Simulation summary

A $\mathrm{N_{C}}$ center in CaC$_{2}$-II [C2/c, #15] (1 in 16) was studied in DFT (r2SCAN), where its lattice parameter a equals 6.615 Å, its unit cell dimension b equals 4.164 Å, its unit cell dimension c equals 7.166 Å, its mean separation between the doped site and its nearest neighbour (NN) equals 1.188 Å and its relative change in volume per atom equals -1.966 %.
ordered Ga$_{0.4}$Al$_{0.6}$Sb [Cm, #8] was studied in DFT (r2SCAN), where its lattice parameter a equals 7.552 Å, its unit cell dimension b equals 4.360 Å and its unit cell dimension c equals 17.97 Å.
Within PBE+D3(BJ), MoCrO$_{5}$S [Pm, #6] is found to have a lattice parameter a of 4.292 Å, a unit cell dimension b of 6.195 Å, a unit cell dimension c of 5.555 Å, a D$_{calc}$ of 3.147 g/cm^3, a mean distance to the closest neighbouring atom of 1.723 Å and a cell angle beta (conventional cell) of 111.7 °.
A $\mathrm{Nb_{Ti}}$ center in Ta$_{2}$TiC$_{3}$ [I4/mmm, #139] (1 in 5) was studied in DFT (PBEsol), where its lattice parameter a equals 3.118 Å, its unit cell dimension c equals 13.23 Å, its avg. dopant–NN distance (6 neighbors) equals 2.225 Å and its relative change in volume per atom equals 0.605 %.